Calculated properties

formula; symmetry; system; functional; result; observed
CoFe₂F₈; C2/m; -; r2SCAN+U; "density ρ 3.72 g/cc; energy above the lowest-energy combination of other phases 50 meV atom⁻¹"; -
GaCrO₃; C2/m; -; r2SCAN+U; density ρ 5.33 g/cc; -
V₄SiAs₄; Pmc2₁; -; r2SCAN+rVV10; "density ρ 6.36 g/cc; energy above the lowest-energy combination of other phases 41 meV atom⁻¹; cohesive energy Ec 4.66 eV atom⁻¹; density of states at the Fermi level 0.20 per eV per atom"; -
MoCu6; P-1; -; r²SCAN; "density ρ 9.33 g/cc; energy above the lowest-energy combination of other phases 49 meV atom⁻¹; cohesive energy Ec 4.09 eV atom⁻¹; density of states at the Fermi level 0.34 per eV per atom"; -
ScAl₄Bi₄; P2/m; -; r2SCAN+rVV10; "density ρ 7.12 g/cc; energy above the lowest-energy combination of other phases 81 meV atom⁻¹; cohesive energy Ec 3.40 eV atom⁻¹; density of states at the Fermi level 0.31 per eV per atom"; -
SrCo₂GeO₆; P6₃/m; -; r²SCAN; "density ρ 5.10 g/cc; energy above the lowest-energy combination of other phases -24 meV atom⁻¹; cohesive energy Ec 5.16 eV atom⁻¹"; -
SrCu₄O₃; Cm; -; r²SCAN; "density ρ 5.82 g/cc; energy above the lowest-energy combination of other phases 40 meV atom⁻¹; cohesive energy Ec 4.36 eV atom⁻¹; density of states at the Fermi level 0.06 per eV per atom"; -
Mn₃Si; I4/mmm; -; r2SCAN+rVV10; "density ρ 6.72 g/cc; cohesive energy Ec 4.12 eV atom⁻¹; density of states at the Fermi level 0.398 per eV per atom"; Mn3Si (cubic, Fm-3m): density = 6.6 g/cm³
LiBC₂O₆; I-42d; -; r²SCAN; "density ρ 2.30 g/cc; energy above the lowest-energy combination of other phases 172 meV atom⁻¹; cohesive energy Ec 5.67 eV atom⁻¹"; -
Ba₂Ag₄O₃; Cmcm; -; r²SCAN; "density ρ 7.35 g/cc; energy above the lowest-energy combination of other phases 104 meV atom⁻¹; cohesive energy Ec 3.93 eV atom⁻¹; density of states at the Fermi level 0.18 per eV per atom"; -
La₂Co₄Cu₅Ag; Pmmm; -; r²SCAN; "density ρ 8.31 g/cc; cohesive energy Ec 4.11 eV atom⁻¹; density of states at the Fermi level 0.469 per eV per atom"; -
CrZn₃P₄; R-3m; -; r2SCAN+rVV10; "density ρ 4.32 g/cc; energy above the lowest-energy combination of other phases 170 meV atom⁻¹; cohesive energy Ec 3.06 eV atom⁻¹; density of states at the Fermi level 0.16 per eV per atom"; -
HP3-SiS₂; -; -; r²SCAN; "density ρ 2.28 g/cc; energy above the lowest-energy combination of other phases 22 meV atom⁻¹; cohesive energy Ec 4.26 eV atom⁻¹"; "SiS2 (Ibam): cohesive energy = 4.21 eV per atom (heats of formation); SiS2 (orthorhombic, Ibam): density = 2.04 g/cm³"
Zn₂GaSbN₄; Pmn2₁; -; r2SCAN+rVV10; "density ρ 6.37 g/cc; energy above the lowest-energy combination of other phases 8 meV atom⁻¹; cohesive energy Ec 3.76 eV atom⁻¹"; -
Cu₅ScO₄; Pc; -; r²SCAN; "density ρ 6.14 g/cc; energy above the lowest-energy combination of other phases 62 meV atom⁻¹; cohesive energy Ec 4.77 eV atom⁻¹; density of states at the Fermi level 0.14 per eV per atom"; -
KOsBeH7; P-1; -; r²SCAN; "density ρ 3.66 g/cc; energy above the lowest-energy combination of other phases -62 meV atom⁻¹; cohesive energy Ec 3.16 eV atom⁻¹"; -
YCu3O6; C2/c; -; r²SCAN; "density ρ 5.47 g/cc; energy above the lowest-energy combination of other phases 74 meV atom⁻¹; cohesive energy Ec 4.71 eV atom⁻¹"; -
Ir₂O₃; R-3c; treated as non-magnetic; r²SCAN; "density ρ 13.06 g/cc; cohesive energy Ec 5.03 eV atom⁻¹"; -
Mg11CoMo12O48; C2; -; r2SCAN+U; "density ρ 1.44 g/cc; energy above the lowest-energy combination of other phases 84 meV atom⁻¹"; -
B₂Sb; C2/m; treated as non-magnetic; r2SCAN+rVV10; "density ρ 5.09 g/cc; cohesive energy Ec 5.15 eV atom⁻¹"; -
MgWAg₂; P4/nmm; -; r²SCAN; "density ρ 10.26 g/cc; energy above the lowest-energy combination of other phases 54 meV atom⁻¹; cohesive energy Ec 3.92 eV atom⁻¹; density of states at the Fermi level 0.32 per eV per atom"; -
Rb₂PaTiTe₆; Fm-3m; -; r2SCAN+rVV10; "density ρ 5.57 g/cc; energy above the lowest-energy combination of other phases 98 meV atom⁻¹; cohesive energy Ec 3.77 eV atom⁻¹; density of states at the Fermi level 0.34 per eV per atom"; -
TaMo₂C₂; P6₃cm; -; r²SCAN; "density ρ 11.04 g/cc; energy above the lowest-energy combination of other phases 25 meV atom⁻¹; cohesive energy Ec 7.22 eV atom⁻¹; density of states at the Fermi level 0.47 per eV per atom"; -
ZnGaSe₂; Pnnm; -; r2SCAN+rVV10; "density ρ 5.05 g/cc; energy above the lowest-energy combination of other phases 80 meV atom⁻¹; cohesive energy Ec 3.20 eV atom⁻¹"; -